Relaxed structures from a DFT study of interstitial O near the interface of monoclinic ZrO2(001) on amorphous SiO2

They can include metastable forms and reference structures, such as a clean host or a free molecule. Learned potentials proposed many of the starting structures, and made any amorphous part.

A periodic cell (O357Si78Zr100, charge -1, net moment 1 μB), relaxed in HSE06:
535
Lattice="11.6852 11.6515 0 -11.4247 11.6515 0 0 0 26.6745" pbc="T T T"
O 0.547 4.132 0.099
O 2.898 8.725 0.146
O -3.537 8.903 0.126
O 8.013 8.913 0.118
O -8.068 11.434 0.1
O 3.484 11.431 0.115
O 0.664 15.787 0.094
O 3.023 20.371 0.126
O -0.948 1.855 0.15
O 1.197 6.818 0.25
O -0.823 13.511 0.158
O 1.303 18.478 0.221
O -5.186 15.847 0.356
O 6.37 15.843 0.36
O 0.595 9.393 0.548
O -8.621 13.963 0.547
O 2.927 13.962 0.55
O -1.715 17.022 0.538
O 0.725 21.048 0.522
O -1.826 5.36 0.558
Zr -5.802 11.498 0.685
Zr 5.759 11.497 0.685
O -3.916 11.936 0.662
O 7.645 11.934 0.66
O -6.099 7.094 0.831
O 5.473 7.092 0.82
Zr 3.553 6.834 1.008
Zr -1.47 9.084 1.015
Zr 3.664 18.488 1.026
Zr -1.339 20.74 0.994
Zr 0.808 2.26 1.276
Zr -3.715 4.521 1.289
Zr 0.933 13.913 1.28
Zr -3.587 16.175 1.287
Zr -2.23 12.449 1.446
Zr 9.33 12.451 1.44
Zr -6.641 14.879 1.427
Zr 4.917 14.878 1.439
Zr 0.142 5.644 1.627
Zr -9.12 10.197 1.579
Zr 2.438 10.196 1.599
Zr 0.263 17.304 1.611
Zr -4.689 8.054 1.697
Zr 6.871 8.061 1.695
O 3.671 4.937 1.799
O -10.211 11.982 1.816
O 1.344 11.984 1.826
O 3.805 16.584 1.807
O -5.637 9.818 1.91
O 5.914 9.821 1.912
O -3.038 14.365 1.855
O 8.521 14.364 1.857
O -0.693 19.079 2.042
O -0.818 7.423 2.054
O -1.355 10.793 2.447
O 10.199 10.794 2.431
O -5.919 13.132 2.393
O 5.638 13.129 2.404
O -3.758 6.223 2.496
O -3.627 17.879 2.495
O 0.915 3.823 2.589
O -8.246 8.459 2.607
O 3.312 8.452 2.62
O 1.043 15.482 2.584
O -2.856 8.735 2.75
O 8.698 8.739 2.745
O -0.631 1.763 2.787
O 1.733 6.326 2.846
O -7.653 11.06 2.807
O 3.902 11.057 2.827
O -0.502 13.417 2.791
O 1.872 17.984 2.82
O -5.061 15.7 2.873
O 6.497 15.696 2.877
O -1.14 5.171 3.266
O 1.262 9.832 3.311
O -3.226 12.223 3.323
O 8.332 12.223 3.322
O -7.862 14.535 3.266
O 3.691 14.532 3.272
O -1.014 16.825 3.251
O 1.389 21.482 3.295
O -5.617 7.657 3.531
O 5.94 7.659 3.529
Zr 2.656 4.662 3.749
Zr -11.2 11.666 3.702
Zr 0.355 11.667 3.71
Zr -4.214 13.975 3.739
Zr 7.343 13.971 3.745
Zr 2.783 16.313 3.743
Zr -1.847 18.693 3.749
Zr -1.974 7.04 3.756
Zr -6.669 9.44 3.781
Zr 4.888 9.437 3.792
Zr -2.809 10.398 4.129
Zr 8.745 10.399 4.126
Zr -7.419 12.726 4.052
Zr 4.139 12.725 4.064
Zr -0.603 3.394 4.201
Zr -5.181 5.75 4.208
Zr 1.796 8.013 4.17
Zr -0.475 15.051 4.196
Zr -5.051 17.403 4.206
Zr 1.921 19.668 4.16
O -9.467 12.449 4.447
O 4.372 5.434 4.518
O -4.831 10.117 4.492
O 6.726 10.116 4.5
O 2.091 12.445 4.457
O -2.486 14.719 4.548
O 4.501 17.08 4.518
O -2.615 3.065 4.553
O -0.223 7.613 4.611
O -0.095 19.263 4.603
O 1.311 3.678 5.148
O -0.929 10.658 5.083
O 10.624 10.659 5.075
O -5.528 12.994 5.06
O 6.031 12.993 5.073
O 1.44 15.328 5.143
O -3.278 5.99 5.154
O -7.891 8.332 5.189
O 3.67 8.332 5.202
O -3.149 17.645 5.151
O -0.295 1.482 5.386
O -2.502 8.45 5.415
O -7.121 10.811 5.376
O 4.441 10.809 5.395
O -0.164 13.134 5.387
O -4.747 15.46 5.429
O 6.809 15.458 5.437
O 2.233 17.775 5.444
O -2.373 20.103 5.412
O 2.106 6.124 5.456
O -7.804 13.724 5.938
O 3.754 13.725 5.945
O 1.503 20.707 5.943
O -0.972 4.43 6.001
O 1.379 9.052 5.958
O -3.203 11.405 5.958
O 8.353 11.406 5.96
O -0.844 16.09 5.991
O -5.549 6.653 6.088
O 6.008 6.656 6.09
Zr 1.612 1.748 6.338
Zr -5.212 11.048 6.332
Zr 6.348 11.046 6.346
Zr 1.743 13.398 6.341
Zr -3.001 4.086 6.402
Zr 3.968 6.408 6.43
Zr -0.602 8.679 6.398
Zr -2.873 15.741 6.396
Zr 4.096 18.055 6.422
Zr -0.475 20.333 6.393
Zr -1.44 12.072 6.748
Zr 10.114 12.071 6.749
Zr -6.067 14.428 6.747
Zr 0.785 5.103 6.834
Zr -3.787 7.403 6.828
Zr -8.42 9.735 6.776
Zr 3.14 9.734 6.791
Zr 5.491 14.425 6.757
Zr 0.912 16.755 6.828
Zr -3.66 19.06 6.83
O -4.766 9.194 7.133
O 6.79 9.199 7.147
O -9.389 11.536 7.072
O 2.175 11.539 7.087
O 4.413 4.576 7.184
O -2.365 13.911 7.173
O 9.185 13.908 7.181
O 4.547 16.225 7.188
O -0.129 6.909 7.286
O 0.003 18.565 7.284
O -0.593 10.366 7.68
O -5.181 12.718 7.676
O 6.376 12.716 7.697
O -0.468 22.018 7.676
O 1.659 3.388 7.763
O -2.921 5.707 7.81
O -7.53 8.029 7.794
O 4.032 8.03 7.81
O 1.787 15.04 7.755
O -2.792 17.363 7.807
O 0.12 1.29 8.001
O -6.714 10.595 7.954
O 4.845 10.596 7.983
O 0.253 12.939 8.002
O -4.33 15.301 8.03
O 7.225 15.298 8.042
O 2.486 5.957 8.086
O -2.104 8.245 8.083
O 2.614 17.603 8.08
O -1.977 19.902 8.082
O 2.027 9.378 8.549
O 2.15 21.028 8.536
O -2.535 11.736 8.551
O 9.019 11.735 8.559
O -7.111 14.111 8.575
O 4.44 14.105 8.583
O -0.311 4.744 8.67
O -4.84 7.086 8.721
O 6.72 7.096 8.727
O -0.188 16.393 8.658
Zr -10.446 11.21 8.931
Zr 1.11 11.205 8.935
Zr -3.441 13.546 8.945
Zr 3.357 4.246 9.03
Zr -5.834 8.877 8.973
Zr 5.724 8.88 9.001
Zr 8.116 13.541 8.955
Zr 3.485 15.895 9.03
Zr -1.23 6.565 9.134
Zr -1.107 18.218 9.13
Zr -6.689 12.257 9.306
Zr 4.871 12.257 9.328
Zr 0.169 2.922 9.432
Zr -2.095 9.922 9.388
Zr 9.458 9.919 9.398
Zr 0.293 14.576 9.423
Zr -4.395 5.252 9.48
Zr 2.518 7.62 9.502
Zr -4.263 16.905 9.478
Zr 2.638 19.271 9.487
O -8.696 11.915 9.686
O 2.866 11.903 9.712
O -4.09 9.596 9.758
O 7.464 9.61 9.778
O -1.831 2.446 9.923
O -1.701 14.096 9.918
O -6.277 16.586 9.905
O 5.276 16.579 9.917
O 0.543 7.164 9.971
O 0.67 18.792 9.974
O -0.214 10.219 10.237
O -0.088 21.88 10.236
O -4.792 12.504 10.262
O 6.763 12.508 10.296
O 2.04 3.204 10.366
O -2.534 5.412 10.438
O -7.111 7.804 10.414
O 4.446 7.811 10.434
O 2.162 14.861 10.353
O -2.402 17.069 10.439
O -6.36 10.299 10.526
O 0.484 0.993 10.612
O 5.201 10.305 10.572
O 0.616 12.638 10.614
O -4.012 14.966 10.561
O 7.539 14.961 10.578
O 2.87 5.631 10.684
O 2.997 17.291 10.688
O -1.766 7.95 10.797
O -1.637 19.618 10.784
O -7.07 13.257 11.095
O 4.483 13.281 11.114
O 2.248 20.541 11.135
O 2.128 8.911 11.155
O -2.51 11.019 11.17
O 9.046 11.037 11.193
O -0.208 3.892 11.308
O -0.083 15.555 11.299
Zr -2.257 3.649 11.639
O -4.802 6.178 11.58
Zr -4.435 10.529 11.636
Zr -9.074 12.871 11.59
Zr 2.472 12.857 11.59
Zr -2.141 15.291 11.641
O -4.668 17.827 11.572
Zr 4.753 5.945 11.692
Zr 7.128 10.539 11.667
Zr 4.878 17.623 11.685
Zr 0.121 8.302 11.779
Zr -5.249 13.859 11.815
Zr 6.307 13.873 11.834
Zr 0.246 19.955 11.769
Zr -7.675 9.536 11.908
Zr 3.88 9.533 11.944
Zr -0.716 11.61 11.888
Zr 10.848 11.62 11.895
Zr 1.603 4.604 12.111
Zr 1.698 16.281 12.086
O -8.547 11.203 12.33
O -3.965 8.826 12.415
O 7.591 8.83 12.424
O 3.041 11.222 12.379
Zr -3.079 7.096 12.464
O -6.38 15.513 12.507
O 5.163 15.523 12.549
Zr -2.959 18.737 12.467
O 1.48 6.932 12.63
O -0.482 9.897 12.747
O 1.603 18.596 12.652
O -0.322 21.554 12.74
O -1.727 13.282 12.844
O 2.626 2.893 12.935
O -4.164 12.314 12.865
O 7.379 12.341 12.932
O 9.822 13.3 12.875
O 2.698 14.562 12.907
O -7.524 7.775 13.02
O -2.128 4.974 13.134
O 4.023 7.78 13.053
O -6.101 10.584 13.076
O 5.499 10.614 13.143
O -3.738 14.712 13.062
O 7.804 14.742 13.086
O -1.998 16.613 13.138
O -10.744 12.29 13.229
O 0.794 12.255 13.242
O -0.868 18.751 13.241
O 3.312 5.455 13.302
O -0.987 7.103 13.255
O 3.44 17.113 13.33
Si 2.742 6.941 13.643
O -6.541 13.237 13.625
Si -7.324 14.751 13.632
Si 4.159 14.76 13.595
Si 2.878 18.612 13.641
O 0.47 4.815 13.682
Si -3.131 13.331 13.671
O 4.925 13.253 13.656
Si 8.423 13.372 13.698
O 0.597 16.471 13.683
Si -0.888 5.605 13.986
Si -0.764 17.26 13.987
O 1.575 9.88 14.332
Si -6.318 11.679 14.257
Si 5.185 11.709 14.292
O 1.755 21.582 14.324
O -3.398 7.011 14.445
O -3.294 18.635 14.43
Si 0.806 11.337 14.562
Si -10.721 11.376 14.552
O 2.305 7.471 15.108
O 10.886 11.066 15.128
O 3.935 11.157 15.111
O -7.616 11.292 15.09
O 4.066 15.213 15.098
O -7.335 15.272 15.087
O 2.505 19.179 15.115
O -0.681 11.051 15.188
O -5.119 11.621 15.316
O -3.212 13.256 15.277
O 8.338 13.354 15.321
O 6.276 11.916 15.453
O -1.084 5.354 15.574
Si 1.628 8.855 15.602
O -0.929 17.044 15.582
Si 1.843 20.583 15.609
O -2.273 20.733 15.597
O -2.477 9.136 15.709
O 1.64 12.017 15.793
O -9.933 12.063 15.802
Si -3.226 7.695 15.885
Si -3.103 19.344 15.858
O 0.102 8.703 16.089
O 0.319 20.421 16.107
Si -0.936 21.465 16.092
Si -1.094 9.812 16.164
Si -4.538 12.854 16.207
Si 7.036 13.058 16.292
Si 2.922 11.19 16.351
Si -8.597 11.315 16.356
O -5.653 13.955 16.356
O -4.682 7.874 16.541
O 6.887 7.984 16.51
O 6.135 14.406 16.503
Si 4.735 15.241 16.553
Si -6.587 15.445 16.553
O 4.262 5.43 16.679
O 2.502 9.658 16.716
O -8.959 9.751 16.705
O -5.096 16.094 16.858
O 4.877 16.806 16.901
O -2.415 6.874 17.048
O -2.315 18.535 17.043
Si -1.199 5.815 17.117
Si -1.089 17.495 17.126
O 3.64 14.586 17.53
O 0.194 6.489 17.57
O 10.258 10.363 17.575
O 3.551 11.941 17.622
O -7.986 12.101 17.603
O -7.717 14.796 17.597
O 0.276 18.223 17.602
O -6.924 7.714 17.723
O -1.209 10.327 17.676
O -4.121 12.272 17.659
O 4.653 7.894 17.761
O 7.37 12.46 17.751
Si -5.418 8.323 17.888
Si 6.186 8.407 17.89
Si 4.14 6.342 17.965
O -5.207 9.903 18.017
O 6.489 9.986 18.02
Si 4.326 17.831 18.033
O 2.742 17.738 18.237
O -1.457 4.665 18.272
O -1.297 16.33 18.272
Si 3.209 13.316 18.411
Si -8.231 13.52 18.382
O 2.629 6.367 18.501
O 1.603 1.896 18.724
O 1.64 13.333 18.749
Si -4.487 11.146 18.764
Si 7.141 11.229 18.809
Si 1.294 18.101 18.84
Si 1.107 6.478 18.899
Si 10.188 10.768 19.12
O 5.049 5.722 19.165
Si -1.463 10.754 19.201
O -4.869 7.681 19.286
O 6.751 7.731 19.267
O 11.08 12.091 19.333
O 5.079 17.348 19.377
O -3.059 10.816 19.471
O 8.605 10.954 19.473
O -0.665 12.133 19.459
O 0.926 7.851 19.695
O 4.128 13.38 19.721
O 1.371 19.48 19.658
Si 0.476 1.536 19.824
Si -0.778 4.392 19.752
O 0.581 5.264 19.832
O -7.405 13.452 19.761
Si -0.628 16.072 19.755
O 0.74 16.942 19.82
O -5.571 11.538 19.889
Si 0.51 13.141 19.898
Si 6.172 6.436 20.047
O 6.037 11.542 19.951
O -0.573 21.254 20.035
O -0.409 2.86 20.057
O -0.232 14.55 20.081
Si -5.409 6.437 20.156
O -0.835 9.678 20.23
O -4.19 5.426 20.403
O -4.033 17.093 20.367
O -9.675 10.193 20.504
O 1.792 10.17 20.546
Si 0.597 9.062 20.65
Si 0.859 20.698 20.558
Si -6.572 12.485 20.719
Si 4.962 12.451 20.734
O -1.76 4.823 20.971
O -1.604 16.508 20.97
O -10.197 12.647 21.18
O 1.296 12.618 21.241
O 5.456 6.812 21.474
Si -3.213 4.995 21.613
O -6.053 6.856 21.592
Si -9.308 11.342 21.6
Si 2.202 11.311 21.633
O 3.807 11.627 21.564
O -7.708 11.66 21.58
O -5.557 13.381 21.596
O 5.91 13.41 21.61
Si -3.073 16.681 21.588
O -6.179 15.868 22.087
O 5.381 15.9 22.129
O 0.698 20.252 22.116
O 0.525 8.583 22.197
O 7.889 15.237 22.228
O -3.651 15.277 22.224
Si -5.15 14.673 22.445
Si 6.379 14.674 22.469
Si 5.071 5.74 22.615
O -3.224 6.189 22.738
Si 5.209 17.408 22.7
O -3.077 17.887 22.703
O -9.803 10.73 23.05
O 1.752 10.71 23.096
O 3.593 5.866 23.209
O 3.719 17.534 23.247
Si 0.781 9.45 23.53
Si 0.918 21.112 23.468
O -5.363 17.591 23.883
O -5.493 5.921 23.973
O 6.205 14.143 23.997
O -5.34 14.155 23.98
Si -3.95 18.328 24.011
O -0.508 21.6 24.034
Si -4.074 6.658 24.053
O -0.631 9.951 24.106
O -4.316 8.232 24.312
O 7.224 8.246 24.3
O 10.356 12.378 24.442
O -0.205 3.018 24.524
O 1.747 4.71 24.472
O -1.218 12.381 24.459
O -0.087 14.665 24.524
O 1.862 16.352 24.466
O -3.158 10.485 24.581
O 8.401 10.488 24.564
Si 3.26 5.213 24.659
O 1.377 8.512 24.701
O -7.87 13.129 24.679
O 3.679 13.115 24.69
Si 3.369 16.854 24.681
O 1.5 20.183 24.663
O -0.606 17.196 24.844
O -0.723 5.545 24.858
Si -1.647 10.881 24.917
Si 9.921 10.873 24.883
Si -6.586 14.118 24.985
Si 4.957 14.108 25
O -7.234 15.587 25.045
O 4.305 15.575 25.048
Si 0.36 4.396 25.163
Si 0.472 16.047 25.159
Si -0.351 1.637 25.305
Si 7.383 9.488 25.347
Si -0.231 13.29 25.313
O -3.181 17.742 25.317
O -3.297 6.083 25.356
Si -4.172 9.478 25.359
O 3.474 6.257 25.821
O -5.501 10.276 25.783
O 6.057 10.292 25.774
O -10.275 12.742 25.753
O 1.27 12.738 25.758
Si -1.656 17.919 25.835
O 3.585 17.886 25.848
Si -1.766 6.261 25.859
O -1.322 7.772 26.107
Si -8.64 12.769 26.063
Si 2.905 12.761 26.075
O -1.208 19.429 26.085
Si 1.401 8.304 26.297
Si 1.527 19.961 26.262
O -6.163 13.514 26.448
O -1.513 10.865 26.536
O 10.055 10.854 26.504
O 5.387 13.511 26.461
